DFT results

Q: What does HSE06 on r²SCAN geometries give for a Ga atom (bonded to 4 O at 1.83 to 1.91 Å) (the lower in coupling of 2 such) in amorphous form of Ga2O3 (melt-quench model no. 5, without defects) (remark: such values missed their lab check; a learned potential made the glass)?
A: The ⁷¹Ga quadrupolar coupling constant C_Q is -29.1 MHz.

Q: What does r²SCAN+rVV10 give for the reaction N2H4(g) + Cl* → N2H3* + HCl(g) (exchange with a surface group; the molecule's H atom bonds to the surface group's Cl atom, and the rest of the molecule stays on the surface) at a surface Ga atom on otherwise adsorbate-free GaN(10-10) surface (H adsorbed on a neighbouring N atom, 1.32 nm² slab cell) (remark: not checked against measurements; a lower path may exist; the products lie above the transition state; the saddle covers only part of the step; the saddle may be that of another motion)?
A: The Ea from the adsorbed state is 1.73 eV, the ETS relative to separated reactants is -0.63 eV and the energetic span δE, max(Ej − Ei) with state j after state i, desorption included is 2.77 eV.

Task: estimate the HSE06 on r²SCAN+rVV10 geometries result for Ti-doped polar orthorhombic HfO2 (Pca2₁) with Ti on 6.25% of cation sites ((001) epitaxial film, +2% biaxial strain, alloy modeled by one Hf30Ti2O64 SQS, polarization reversal of 32 formula units along the lowest path found without constraints).
Answer: calculated band gap Eg (at the transition state) 4.77 eV

Q: What does r2SCAN meta-GGA give for BaTiO3 (space group P4mm) (tetragonal perovskite structure, in shear on (010) along [101], other stresses relaxed) (remark: in r2SCAN the structure is unstable, or nearly so, even before it's strained; the structure may change to another form before the highest stress; past the peak, where the crystal may have given way)?
A: The elastic strain energy per atom at a shear strain of 36.8% is 241.3 meV/atom.

Q: What does LAK on r²SCAN geometries give for a Zn atom (bonded to 4 O; 3.84 Å from the defect) at an O vacancy holding one H (charge -1; as H on metal; the missing O was bonded to 2 Ga and 1 Zn; nearest metals Ga at 1.4 Å, Ga at 2.0 Å, Zn at 2.0 Å, Ga at 3.3 Å and Ga at 3.5 Å) in amorphous Ga-Zn oxide (Ga:Zn = 1:1) (remark: such values missed their lab check; a learned potential made the glass; metals trap two of the electrons; includes a lasting rearrangement of the glass)?
A: The ⁶⁷Zn C_Q is 27.8 MHz.

Task: estimate the HSE06 hybrid DFT result for the Cu(Ge) defect in rutile germanium dioxide (charge 0, spin 3/2, about Cs symmetry, nucleus: Cu with 6 O at 1.90 to 1.98 Å, part of the defect and with the most spin) (remark: not checked against measurements).
Answer: e²Qq/h for ⁶³Cu 12.1 MHz and quadrupolar asymmetry parameter ηQ 0.45

Q: What does rev-vdW-DF2 give for the reaction Mo(C6H6)2* → Mo(cyclo[CCHCHCHCHCH])(C6H6)* + H* on Mo(321) precovered with 10.8 H per nm² (simulation cell of 1.67 nm² in the surface plane) (remark: this method missed its lab check on clean surfaces' barriers; the clean surface was searched harder than the layer; it binds differently on the clean surface)?
A: The difference in gas-referenced transition-state energy between the covered and clean surfaces (covered − clean) is 2.17 eV.

Q: What does r²SCAN+rVV10 give for a single W adatom on Cu(100) with 0.25 ML Ta substituted into the top layer (remark: not checked against measurements; a lower site may have been missed; the adatom is metastable, as it's lower once it enters or rearranges the surface; it may sink or react before it hops; the adatom is partly embedded, or the surface buckles under it; the added element's arrangement is assumed)?
A: The exchange diffusion barrier with a surface atom is 0.152 eV.

Q: What does rev-vdW-DF2 give for the band of the antisymmetric C-H stretch of CH3 bonded to Si (6 modes per cell) at the reacting site before the step O-SiMe3* + [AlMe2(OiPr)]2 → O-Al2Me3(OiPr)2* + SiMe4 (earlier: SiMe3(NMe2) binds at O-H and loses NMe2 as HNMe2) on α-cristobalite SiO2(101) slab bearing 4.9 single silanols (≡Si-OH) per square nanometer of surface (lateral cell size 1.6 nm²)?
A: The mean bond length ⟨r⟩ of the stretching bonds is 1.103 Å.

Q: What does HSE06 hybrid DFT give for the Ag(In) defect in bixbyite indium oxide (most favourable atomic arrangement for each defect charge) (remark: the supercell may bias an open shell's anisotropy; its two charges lie on unlike sites or axes; not checked against measurements)?
A: The thermodynamic transition level ε(+1/0) relative to the valence band maximum at a hydrostatic volumetric strain of -1.5% is 0.871 eV, the thermodynamic transition level ε(+1/0) relative to the valence band maximum at a hydrostatic volumetric strain of +1.5% is 0.769 eV, the ε(+1/0) − E_VBM at -2% (001) biaxial strain, lowest-energy orientation is 0.855 eV, the ε(+1/0) − E_VBM at +2% (001) biaxial strain, lowest-energy orientation is 0.720 eV, the (+1/0) charge transition level above the VBM at -1% strain under uniaxial stress along [110], most favorable defect orientation is 0.794 eV and the (+1/0) charge transition level above the VBM at +1% strain under uniaxial stress along [110], most favorable defect orientation is 0.772 eV.

Q: What does HISS give for defect complex of an oxygen vacancy and an added nitrogen atom near the a-HfO2/a-SiO2 heterointerface (model 2) (1.0 Å from interface 1 on the amorphous HfO2 side) (remark: one site in one model; a metastable level in HSE06; includes a wider rearrangement of the stack; an unsure charge correction; the same calculation in HSE06 missed its lab check)?
A: The E(+4/+3) − EV, with EV of amorphous HfO2 is 2.68 eV.

Q: What does r2SCAN meta-GGA give for an In atom (bonded to 5 O; to 6 O without the defect; 2.29 Å from the defect) at an O vacancy (charge 0; the missing O was bonded to 2 In and 2 Zn; nearest metals Zn at 1.7 Å, In at 1.9 Å, In at 2.3 Å, Zn at 2.3 Å and Zn at 2.9 Å) in amorphous In-Zn oxide (In:Zn = 1:5) (remark: such values missed their lab check, which had only other elements; a learned potential made the glass; it may ionize in a larger cell)?
A: The C_Q(¹¹⁵In) is 145 MHz and the ηQ is 0.84.